Compound; Space group; System; Functional; Remark; Result
hexagonal Rb2O2; P63/mmc; -; r²SCAN; -; "shear modulus 14 GPa; elastic modulus 36 GPa"
orthorhombic KSrSb; Pnma; -; r2SCAN+rVV10; -; net magnetization 0.0 μB/atom
monoclinic FeVF8; P21; transition: Néel; PBE force theorem; -; "Curie-Weiss temperature Θ_CW from force-theorem exchange parameters -844 K; spin-wave bandwidth (magnetic force theorem) 116 meV; spin-wave velocity c from force-theorem calculations 45.4 km/s"
orthorhombic CsCoPdF5; Imma; -; r2SCAN+U; -; net magnetization 0.0 μB/atom
tetragonal KMnO2; I-42d; -; r2SCAN+rVV10; -; net magnetization 0.0 μB/atom
orthorhombic EuPdAl4; Cmcm; -; r²SCAN; -; "mass density 5.37 g/cm³; cohesive energy 4.01 eV/atom; DOS(E_F) 0.337 per eV per atom"
tetragonal BaNdMn2O6; P4/mmm; -; PBE; 4f levels left out; calculated energy gap 0.0 eV
RbPbIO6; P6322; -; r2SCAN+rVV10; -; ΔE_f -0.9 eV/atom